PET-OMat-S (machine-learned potential) run on Nb3CN2 (space group Immm), neutral C-on-N antisite, 30-atom cell, from the pure elements finished: formation energy E_f = 0.81 eV
LAK run on Mg2Cd5HgS8 (space group Fmm2) finished: effective mass of electrons = 0.21 m_0
MACE-MPA-0 (machine-learned potential) run on MoCr2 (space group No. 194) finished: mean atomic volume = 13.2 Å^3/atom
DFT-r2SCAN run on Y5TiN6 (space group C2/m), P substituting for N (site 1 of 2), 1 in 18 finished: ΔE_sub = 2.23 eV
PBEsol+SOC run on Li3CeAs2 (space group No. 164) finished: calculated energy gap = 0.00 eV
HISS run on TlHBr2 (space group No. 140), (100) slab, 14.7 Å film finished: ionization potential = 6.90 eV
DFT-HSE06 run on ordered Ga0.2Al0.8N (space group No. 87), (110) slab, 18.3 Å film finished: calculated energy gap = 3.61 eV
DFT-r2SCAN run on In7Te10 (space group R32), Ti substituting for In (site 1 of 3), 1 in 14 (remark: doubtful: the run may have ended in a false, metastable or unconverged electronic or spin state) finished: ΔE_sub = 0.83 eV
BEEF-vdW run on In3N2P (space group No. 44), (100) slab, 3.7 Å film finished: ionization potential = 5.54 eV
DFT-r2SCAN run on YbPdZn (space group No. 62), (001) slab, 3.9 Å film finished: surface energy γ = 1.12 J/m²
MS-B86bl run on Sc8P3S4 (space group No. 12), neutral Sc vacancy (next to 1 P and 4 S), 30-atom cell finished: DOS near EF (about ±0.4 eV) = 0.373 states/eV per atom
rVV10 run on ordered HfS0.5Te1.5 (space group No. 12), neutral S vacancy, 36-atom cell, from the pure elements finished: formation energy E_f = 3.79 eV